Simulation summary

According to r²SCAN+SOC, Mg3Y2CuAu (Amm2) has a density of states within about 0.2 eV of the Fermi level of 0.567 states/eV per atom.
At the PBEsol level, Au4Mn2Li3 (C2/m) shows a mean distance from the Mn site to its 12 nearest neighbours of 2.778 Å.
At the MACE-MPA-0 (machine-learned potential) level, Ta3NbW2Ag2 (Pmm2) (at 12 GPa) shows a volume of 16.5 Å³ per atom.
At the EV93 level, CaLaIr4As4 (P4/mmm) (+3% biaxial strain in the (001) plane) shows a density of states within about 0.2 eV of the Fermi level of 0.592 states/eV per atom.